First-principles data

1. tetragonal Hg2GeSiAs4 (I-4, tetragonal), wavelength: 633, thickness: 10: DFT-PBEsol share of sunlight that a flat surface absorbs 53 %, transmittance of daylight through a film 10 nm thick 28 %, width of the hyperbolic range of photon energy 0.00 eV, contrast of the reflectance between polarisations at 633 nm 8 points, redness a* less yellowness b* 3.1
2. eta-carbide W6Fe6C: DFT (r2SCAN) share of sunlight that a flat surface absorbs 37 %, transmittance of daylight through a film 200 nm thick 0.00 %, plasmonic quality −ε1/ε2 at 555 nm 0.03, reflectance at 555 nm 58 %, contrast of the reflectance between polarisations at 555 nm 0 points
3. trigonal GeAs4Se4 (P-3m1, trigonal): r2SCAN+D4 share of sunlight that a flat surface absorbs 40 %, plasmonic quality −ε1/ε2 at 633 nm 0.00, reflectance at 633 nm 61 %, contrast of the reflectance between polarisations at 633 nm 1 points
4. tetragonal PrY3Zn2 (P4/mmm, tetragonal): DFT (r2SCAN) share of sunlight that a flat surface absorbs 42 %, transmittance of daylight through a film 10 nm thick 27 %, plasmonic quality −ε1/ε2 at 633 nm 0.10, reflectance at 633 nm 53 %, mean ε2 of the transitions between bands from 800 to 2500 nm 33.8, mean absorption of a small sphere in water from 700 to 1350 nm 6.2 μm² per μm³
5. Bi3Cu2Sb3O14 (R-3m): r2SCAN+rVV10 share of sunlight that a flat surface absorbs 83 %, transmittance of daylight through a film 10 nm thick 89 %, plasmonic quality −ε1/ε2 at 633 nm 0.00, reflectance at 633 nm 17 %, mean ε2 of the transitions between bands from 800 to 2500 nm 0.5, mean absorption of a small sphere in water from 700 to 1350 nm 0.77 μm² per μm³
6. monoclinic Cu2TiTe3 (C2/m, monoclinic), wavelength: 850, thickness: 10: r2SCAN+rVV10 share of sunlight that a flat surface absorbs 58 %, transmittance of daylight through a film 10 nm thick 31 %, width of the hyperbolic range of photon energy 0.00 eV, contrast of the reflectance between polarisations at 850 nm 5 points